Calculated properties

Calculations on As on Se's site in Zn4SeS3 (space group P-43m) (an ordered alloy) with hybrid DFT (HSE06) (remark: not checked against measurements) yield a PL FWHM (300 K, electron capture, initial charge 0) of 0.39 eV. Calculations on Ti at the Zr position in tetragonal zirconium orthosilicate (space group I4₁/amd) with DD-RSH-CAM (remark: this method missed its lab check on levels) yield a luminescence band width at 300 K for capture of a hole by the defect with charge -1 of 0.74 eV. With DD-RSH-CAM, we obtain for a Ru interstitial in B3 aluminium arsenide (remark: a lower state may be missing; this method missed its lab check on levels) a PL FWHM (300 K, electron capture, initial charge +1) of 0.28 eV. With hybrid DFT (HSE06), we obtain for Ir on In's site in bixbyite In2O3 (space group Ia-3) (on the 8a site with 6 O neighbours at a mean 2.18 Å) (remark: a lower state may be missing) a PL FWHM (300 K, electron capture, initial charge +2) of 0.56 eV.